Calculated properties

HSE06 hybrid DFT gives TlSnBi [P3m1] an electronic density of states near the Fermi level (within about 0.4 eV) of 0.447 states/eV per atom.
HSE06@PBE predicts that a freestanding sheet of ordered AgBr0.5I0.5 (untwisted bilayer, I facing a hollow of the other layer) (remark: doubtful) has an EA of 4.51 eV.
PET-OMat-S (machine-learned potential) gives SnMgPbTe3 [P3m1, No. 156] a ΔEf of -0.50 eV per atom.
DFT (PBEsol) predicts that Bi2Pt2Rb3CsSb2 [Amm2, No. 38] (superlattice with 1/1 periodicity) has a ΔEf of -0.39 eV per atom.
r2SCAN meta-GGA predicts that Co3NiCa2Sr2 [Pmm2, No. 25] (superlattice with 1/1 periodicity) (remark: doubtful: it includes the strain energy of another functional's geometry) has a ΔEf of 0.23 eV per atom.
r2SCAN meta-GGA gives a freestanding sheet of Ga2Mn2Se5 (remark: not the ground state) a maximum spin magnetic moment on a single atom of 4.525 μB.
HSE06 hybrid DFT predicts that ordered Zr0.5Ti0.5Te [P-6m2, No. 187] (superlattice with 1/1 periodicity) has a calculated band gap of 0.00 eV.
HSE12 predicts that a freestanding sheet of Po2Bi2S has a calculated smallest direct gap of 1.455 eV.
TASK predicts that a freestanding sheet of ZnSnS2 (untwisted bilayer, S facing a hollow of the other layer) (remark: doubtful) has an electron work function of 2.54 eV.
HSE06 hybrid DFT predicts that CuAuCs2TeSe [Cm, No. 8] (superlattice with 1/1 periodicity) has a calculated band gap of 2.43 eV.
r2SCAN meta-GGA gives BiLu2O2 [I4/mmm, No. 139] a 589 nm extinction coefficient of 0.362, an optical constant n at 193 nm of 1.383 and a 193 nm extinction coefficient of 1.732.
HSE06 hybrid DFT predicts that U2SOTe2 [P-4m2] (1 + 1 superlattice) has a maximum spin magnetic moment on a single atom of 2.040 μB.